Calculated properties

UMoC2 [Pnma], (111) surface by r2SCAN meta-GGA -> work function 3.52 eV
chalcopyrite BeGeAs$_2$, temperature: 300, carriers: electrons, doping: 19 by r2SCAN meta-GGA -> ratio of the best axis's peak power factor with electrons at 300 K by AMSET to the worst axis's at that doping 2.1, peak figure of merit with electrons at 300 K for an assumed lattice 0.63, electrons' deformation potential 1.3 eV, electronic permittivity, as AMSET was given it 11.2, static permittivity, as AMSET was given it 12.2, polar phonon's effective energy 34 meV
tetragonal titanium aluminum silicide TiAl$_2$Si [I$\bar{4}$m2, No. 119] by r2SCAN meta-GGA -> mean surface energy of the equilibrium shape 1.445 J/m², flatness of the equilibrium shape 1, elongation of the equilibrium shape 1.13, sphericity of the equilibrium shape 0.92, formation energy of a 5 nm particle -0.247 eV per atom
tetragonal potassium lithium sulfide KLiS [P4/nmm, No. 129] by TDDFT on the F centre (PBE0, in an embedded cluster) -> mean energy of the F centre's absorption band by TDDFT 2.80 eV, photon energy of the lowest part of the F centre's band by TDDFT 2.618 eV, splitting of the F centre's band by TDDFT 0.27 eV
monoclinic silver zinc fluoride Ag$_3$ZnF$_6$ [P2$_1$/c, No. 14] by r2SCAN meta-GGA -> formation energy -1.63 eV per atom
CdI2-type ZrTe$_2$, (0001) surface by RPBE -> adsorption energy of H by RPBE 0.94 eV, adsorption energy of N by RPBE 0.60 eV, adsorption energy of H less that of N by RPBE 0.341 eV
CrSiTe3 [R-3] by r²SCAN+rVV10 -> exfoliation energy 17.8 meV/Å²
hexagonal scandium iron arsenide Sc$_6$FeAs$_2$ [P$\bar{6}$2m, No. 189] by GGA-PBEsol -> formation energy -0.75 eV per atom
tetragonal calcium ruthenium boride CaRu$_2$B$_2$ [I4/mmm, No. 139], B interstitial by r2SCAN meta-GGA -> binding energy of one added B atom -0.79 eV, volume that one added B atom takes up -8.5 Å³, change of the cell's net moment with one B atom added 0.00 μB
tetragonal barium niobium oxide Ba$_2$Nb$_5$O$_9$ [P4/mmm, No. 123] by r2SCAN meta-GGA -> elongation of the equilibrium shape 1, flatness of the equilibrium shape 1.19, share of the equilibrium shape on its main form of face 40 %, mean surface energy of the equilibrium shape 1.349 J/m², formation energy of a 5 nm particle -2.665 eV per atom, sphericity of the equilibrium shape 0.88
monoclinic copper cadmium gallium selenide CuCdGaSe$_3$ [Cm, No. 8] by HSE06 hybrid DFT -> formation energy -0.65 eV per atom
β-Fe$_2$O$_3$, (111) surface by r²SCAN+U -> adsorption energy of NH3 on a metal or metalloid ion -0.98 eV
tetragonal Fe$_5$GeB$_2$ [I4/mcm, No. 140] by r2SCAN meta-GGA -> shear modulus 114 GPa, Young's modulus 286 GPa
tetragonal In$_2$TeS$_4$ [I4/m, No. 87], (110) surface by r2SCAN meta-GGA -> surface energy 0.25 J/m²
trigonal hafnium tantalum carbide HfTa$_3$C$_2$ [P$\bar{3}$m1, No. 164] by r2SCAN meta-GGA -> shear modulus 137 GPa, Young's modulus 344 GPa
hexagonal LuSiB [P$\bar{6}$m2, No. 187] by r2SCAN meta-GGA -> bulk modulus 141 GPa
orthorhombic calcium zinc arsenide Ca$_2$ZnAs$_2$ [Ibam, No. 72] by r2SCAN meta-GGA -> formation energy -1.13 eV per atom
tetragonal magnesium cadmium telluride MgCd$_4$Te$_5$ [I$\bar{4}$m2, No. 119] by r²SCAN+rVV10 -> density 5.37 g/cm³, energy above competing phases 1 meV/atom, cohesive energy 2.58 eV/atom
rhombohedral Ba-Pt compound Ba$_8$Pt$_5$ [R$\bar{3}$m, No. 166] by r2SCAN meta-GGA -> volume 40.9 Å³ per atom
Hf4CO [P21/c] by r²SCAN, quasi-harmonic to first order -> mean linear thermal expansion at 300 K by r2SCAN 6.7 10⁻⁶/K, mean linear thermal expansion from 300 to 1000 K by r2SCAN 7.5 10⁻⁶/K, mean Grüneisen parameter at 300 K by r2SCAN 1.56, thermal pressure coefficient at 300 K by r2SCAN 3.58 MPa/K
orthorhombic Mn-Fe compound Mn$_3$Fe$_5$ [Cmmm, No. 65] by r2SCAN meta-GGA -> volume 12.3 Å³ per atom
orthorhombic lutetium nickel gallium germanide Lu$_2$Ni$_2$GaGe$_3$ [Immm, No. 71] by r2SCAN meta-GGA -> shear modulus 59 GPa, Young's modulus 152 GPa
tetragonal iron cobalt boride Fe$_2$CoB$_2$ [P4/mbm, No. 127], (201) surface by r2SCAN meta-GGA -> work function 5.09 eV
monoclinic NiGeO$_3$ [C2/c, No. 15], (11$\bar{1}$) surface by r²SCAN+U+rVV10 -> surface energy 1.47 J/m²